r2SCAN+rVV10 predicts that HexSH adsorbed on bare Ru(0001) (coverage 0.99 per nm², intact) (remark: at best metastable, as a reacted form is lower in r2SCAN+rVV10) has a net Bader charge on the adsorbate of -0.05 e and a work function change on adsorption of -1.25 eV.